First-principles data

compound, space group, theory, result
SrMnIrO₆, "Pna2₁, orthorhombic", DFT (r2SCAN), crystallographic density D_x 6.73 g/cm^3; decomposition energy ΔE_d (compound minus competing phases) 56 meV/atom; E_coh per atom 4.99 eV per atom
RbKCaBr₄, "Imma, orthorhombic", DFT (r2SCAN), crystallographic density D_x 2.80 g/cm^3; decomposition energy ΔE_d (compound minus competing phases) 51 meV/atom; E_coh per atom 3.39 eV per atom
Na₂PdH₂, "I4/mmm, tetragonal", DFT (r2SCAN), H-s PDOS at E_F 0.008 per eV per atom of any kind
YbHfF₆, "Fm3̄m, cubic", DFT (r2SCAN), net spin moment 0.00 Bohr magnetons per atom
LuNi4Cd, F-43m, DFT (PBE), average volume per atom 14.2 A^3/atom
half-Heusler LiMgBi, -, DFT (PBE), formation enthalpy -0.43 eV per atom
CePd2Al5, Immm, DFT (r2SCAN), formation enthalpy -0.73 eV per atom
LiBF₄, "Cmcm, orthorhombic", DFT (r2SCAN), high-frequency dielectric constant 1.86
Mg₂VNi₃Sb₃, "P3m1, trigonal", DFT (PBE), maximum atomic magnetic moment μ_max 1.18 μ_B; saturation magnetisation μ_0M_s 0.00 T; spin polarization ratio at the Fermi energy (absolute value) 0.0 %; magnetic energy difference ΔE = E_other − E_FM (lowest-energy other order) -22 meV per magnetic atom
Ba₁₃Ir₂Cd₄, "Immm, orthorhombic", DFT (r2SCAN), average volume per atom 49.2 A^3/atom
Ge₂As₂Te₅, "P3̄m1, trigonal", HSE06 with spin-orbit coupling, HSE06 direct–fundamental gap difference including SOC 0.05 eV; decrease in the HSE06 bandgap on including SOC 0.10 eV
NaScS2, R-3m, r²SCAN+rVV10, average volume per atom 19.8 A^3/atom